OH-terminated α-cristobalite SiO2(101) bearing 4.9 single Si–OH groups per square nanometer, O atom (in a molecule with no bond to the surface; bonded to C; accepting 2 H bonds from O) of intact adsorbed acetone, surface coverage 0.61 nm⁻² | PBEsol ΔSCF on r2SCAN+rVV10 geometries (remark: its lab check passed, but had no case like this) | core-level O 1s binding energy (from the vacuum level of the adsorbate-free surface, calibrated to one measured line): 538.46 eV | core-level O 1s binding-energy shift (relative to the substrate's own line): 0.52 eV
SiH4 adsorbed on Ir(111), with a quarter layer of O in fcc hollows (2×2), coverage 0.98 per nm², reacted: split into SiH2 (on Ir and O) and 2 × H (on Ir), 2 Si-H bonds opened | rev-vdW-DF2 (remark: not checked against measurements; other products may be lower) | reactive adsorption energy from the gas (negative if exothermic): -2.26 eV
biaxially strained (−1.5%) clean Si(001)-(2×1), reaction C (adatom) + Si (top layer) → C (top layer) + Si (adatom) (an adatom's exchange into the top layer), 2.29 nm² supercell | transition-state theory on HSE06-D3(BJ)//r2SCAN+rVV10 (remark: not checked against measurements) | log10 of the rate constant of crossing the barrier in s⁻¹ (400 °C): 5.5 | log10 of the rate constant of crossing the barrier in s⁻¹ (600 °C): 7.3 | log10 of the rate constant of crossing the barrier in s⁻¹ (800 °C): 8.4 | log10 of the rate constant of crossing the barrier in s⁻¹ (1000 °C): 9.1
pristine W(110), O atom (in CO; bonded to C, and to W of the surface) of the adsorbed product of the step CoCp(CO)2 → Co(C5H5)(CO)* + CO*, surface coverage 0.88 nm⁻² | r2SCAN ΔSCF on r2SCAN+rVV10 geometries (remark: not checked against measurements; the product may have lower forms) | core-level O 1s binding-energy shift (relative to O bonded to C in gaseous CoCp(CO)2, after adding the adsorbate-free surface's work function): -3.14 eV | initial-state part of the O 1s shift (relative to O bonded to C in gaseous CoCp(CO)2, after adding the adsorbate-free surface's work function): 0.10 eV | final-state (screening) part of the O 1s shift (relative to O bonded to C in gaseous CoCp(CO)2, after adding the adsorbate-free surface's work function): -3.24 eV
perovskite SrTiO3 with 4 Ca for Sr in 8 formula units, one quasi-random cell, (001) film clamped to the lattice of LaNiO3, space group Pm, pseudocubic axes a ≤ b | r2SCAN+rVV10 (remark: not checked against measurements; for one orientation of the dopants) | lattice constant a: 3.806 Å | lattice constant b: 3.806 Å | lattice constant c: 3.922 Å | volume per formula unit: 56.80 Å³
amorphous In-Ga-Zn oxide (In:Ga:Zn = 1:1:2), O atom (bonded to 2 In and 1 Ga; 2.86 Å from the defect) at an O vacancy (charge 0; the missing O was bonded to 1 Ga and 3 Zn; nearest metals Ga at 1.4 Å, Zn at 1.7 Å, Zn at 2.0 Å, Zn at 2.2 Å and In at 2.9 Å) | HSE06 on r2SCAN geometries (remark: such values missed their lab check; a learned potential made the glass) | quadrupole coupling C_Q of ¹⁷O: 5.42 MHz
bare Ru(0001), reaction Hf(OtBu)4 → Hf(OtBu)3* + OtBu* (Hf(OtBu)4 = tetrakis(tert-butoxo)hafnium) at a full inhibitor layer of butanethiol (bound by BuSH → C4H9S* + ½ H2; 5.7 per nm²), less one molecule per cell,, 1.57 nm² cell, gas at 10 Pa | transition-state theory on optB88-vdW//r2SCAN+rVV10 (remark: not checked against measurements; from a constrained structure, not a true saddle; the final products' energy is unknown; the inhibitors move aside, over an unknown barrier; with estimated vibrations) | log10 of the net rate per site in s⁻¹, ignoring competing reactions (150 °C): -69.6 | log10 of the net rate per site in s⁻¹, ignoring competing reactions (250 °C): -57.3 | log10 of the net rate per site in s⁻¹, ignoring competing reactions (350 °C): -48.9
dissociation of OBr2 into BrO and Br in the gas phase | ωB97M-V//ωB97X-D3(BJ) (remark: not checked against measurements) | bond dissociation energy at 0 K: 1.23 eV
wurtzite ZnO in P63mc, Mn on Zn's site, charge +2, spin 3/2, about Cs symmetry, nucleus: Zn with 4 O at 1.93 to 2.13 Å, 3.32 Å from the atom with the most spin, mean of 2 alike | DD-PBE0 on HSE06 geometries (remark: the isotropic part lacks core polarization) | isotropic ⁶⁷Zn hyperfine coupling a: 2.17 MHz | axial ⁶⁷Zn hyperfine coupling b (A∥ = a + 2b): 0.20 MHz
pristine (111) face of Cu2O, ordered monolayer of the alcohol C18H38O (R-OH → RO* + H*, R = octadecyl, H* on a surface anion), 3.23 molecules/nm², 1 per cell | BEEF-vdW on rev-vdW-DF2 geometries (remark: not checked against measurements; a non-stoichiometric surface may be more stable; protons moved, so the layer isn't quite the equation's product; includes a rearrangement of the surface) | reaction energy per molecule (from the uncoated surface and the gas, negative if favourable): -2.20 eV
wurtzite GaN in P63mc, interstitial Ni, charge +1, spin 1/2, about Cs symmetry, nucleus: Ga with 4 N at 1.90 to 2.04 Å and 1 Ni at 2.38 Å, 2.38 Å from the atom with the most spin | PBEsol on HSE06 geometries (remark: the isotropic part lacks core polarization) | isotropic ⁶⁹Ga hyperfine coupling a: -17.3 MHz | axial ⁶⁹Ga hyperfine coupling b (A∥ = a + 2b): 4.87 MHz
oxygen vacancy in 2:1:3 amorphous In-Ga-Zn oxide (In:Ga:Zn cation ratio), 162-atom cell, configuration 3 | HSE06 + transition-state theory with r2SCAN prefactors (remark: a learned potential made the glass; not checked against measurements; a lower path may be missing) | log10 of the defect's diffusivity in cm²/s (charge +2, at 100 °C): -19.8 | log10 of the defect's diffusivity in cm²/s (charge +2, at 200 °C): -15.8 | log10 of the defect's diffusivity in cm²/s (charge +2, at 300 °C): -13.2 | log10 of the defect's diffusivity in cm²/s (charge +2, at 400 °C): -11.3
gaseous RuF2 | PBE0-D3(BJ) (remark: spin-orbit coupling is treated only roughly) | Ru-F distance (centre to ligand): 1.870 Å | intrinsic atomic orbital charge on the central Ru: 1.19 e | Bader charge on the central Ru: 1.31 e
SiH2F* → SiH2* + F* step on the Si-terminated RhSi(011) slab (MnP prototype, axes b < a < c) | harmonic transition-state theory on optB88-vdW//rev-vdW-DF2 (remark: the same calculation in rev-vdW-DF2 missed its lab check on barriers) | log10 of the forward rate constant in s⁻¹ (200 °C): 10.7 | log10 of the forward rate constant in s⁻¹ (300 °C): 11.1 | log10 of the forward rate constant in s⁻¹ (400 °C): 11.3 | log10 of the backward rate constant in s⁻¹ (300 °C, per site at unit coverages): 8.4
Mn-doped monoclinic HfO2 (P21/c) with Mn on 9.38% of cation sites and charge-compensating vacancies on 4.69% of O sites, zero stress, one Hf29Mn3O61 special quasirandom structure (SQS) | DFT-HSE06 (remark: not checked against measurements) | shortest edge of the pseudocubic cell: 5.143 Å | middle edge of the pseudocubic cell: 5.144 Å | longest edge of the pseudocubic cell: 5.301 Å
dissociation of adsorbed Al(CH3)2ClF into Al(CH3)2Cl* and F* on Al-terminated Al3Ti(110) | harmonic transition-state theory on rev-vdW-DF2 (remark: this method missed its lab check on barriers) | log10 of the forward rate constant in s⁻¹ (200 °C): 2.0 | log10 of the forward rate constant in s⁻¹ (300 °C): 4.0 | log10 of the forward rate constant in s⁻¹ (400 °C): 5.3
dissociative electron attachment to gas-phase InFCl yielding F⁻ and InCl | PBE0-D3(BJ)//ωB97X-D3(BJ) (remark: not checked against measurements) | thermochemical threshold energy at 0 K: -0.56 eV
alpha-Al2O3 in R-3c, Fe_i, spin-1 center in the 0 charge state, symmetry close to S6 | r2SCAN on HSE06 geometries | net spin on all the Al atoms: -0.06 electrons | net spin on all the Fe atoms: 1.92 electrons | net spin on all the O atoms: 0.14 electrons
SiMe3(NHSiMe3) adsorbed on Si(111), with one H on each top Si atom, molecular adsorbate, areal density 0.87 nm⁻² | r2SCAN+rVV10 | net Bader charge on the adsorbate: -0.01 e | vacuum level shift on adsorption: 0.00 eV
wurtzite GaN alloyed with Zn and Ta at 4.17% and 2.08% of the cation sites, respectively, zero stress, one Ga45Zn2TaN48 SQS supercell, best unconstrained minimum-energy path found for switching 48 f.u. | HSE06 on r2SCAN+rVV10 geometries | calculated band gap (at the transition state): 2.91 eV
5-layer stack of BN in Ab Bc Cb Ac Cb stacking, sites labeled bottom to top, uppercase for anions and lowercase for cations | r2SCAN+rVV10 (remark: not checked against measurements) | mean electrostatic potential at layer 5's atoms minus layer 4's (from the bottom): 90.3 mV | electron transfer upward from layer 4 to layer 5: -2.99 ×10¹² cm⁻²
rutile TiO2 with 2 Y for Ti and 1 O vacancy in 8 formula units, lowest arrangement found, (001) film at 0% biaxial strain, space group Imm2, the ideal rutile cell's axes a ≤ b | r2SCAN+rVV10 (remark: this method missed its lab check; r2SCAN+rVV10 missed a lab check of how strain shifts anatase's soft mode; undoped rutile TiO2 comes out much too soft) | soft-mode frequency along a: 251 cm-1 | soft-mode frequency along b: 251 cm-1 | soft-mode frequency along c: 123 cm-1 | soft-mode share of the ionic permittivity along a: 0.29 | soft-mode share of the ionic permittivity along b: 0.29 | soft-mode share of the ionic permittivity along c: 0.27
C–Mg pair (neutral atoms, isolated), lowest-energy state found, with respect to the isolated atoms | scalar-relativistic ωB97M-V (remark: not checked against measurements) | interaction energy (0.07 Å apart): 9410.0 eV | interaction energy (0.1 Å apart): 5603.6 eV | interaction energy (0.125 Å apart): 3934.1 eV | interaction energy (0.15 Å apart): 2897.3 eV | interaction energy (0.2 Å apart): 1751.3 eV | interaction energy (0.25 Å apart): 1165.8 eV
bare, unpassivated (100) TiN, C atom (bonded to H, 2 C and Pt) of intact adsorbed Pt(MeCp)Me3, surface coverage 0.86 nm⁻² | r2SCAN+rVV10 (remark: partly dissociated, with a bond stretched by over 18%) | bond length C-H: 1.10 Å | shortest bond length C-C: 1.46 Å | longest bond length C-C: 1.47 Å | bond length C-Pt: 2.19 Å | height above the adsorbate-free surface's top heavy atom: 3.2 Å